Computed values

DFT (r2SCAN) predicts that Zn2TiSnO6 [R3] (remark: without LO-TO splitting) has a top zone-centre optical mode of 672 cm⁻¹. DFT (PBEsol) predicts that monoclinic BiScS$_3$ [P2$_1$/m] has an E$_f$ of -1.16 eV per atom. MACE-MPA-0 (machine-learned potential) predicts that hexagonal InCuTi [P6$_3$/mmc] has a volume of 16.8 Å3/atom. SCAN gives hexagonal Nb$_2$MoN$_3$ [P6$_3$/mmc] a volume of 10.6 Å3/atom.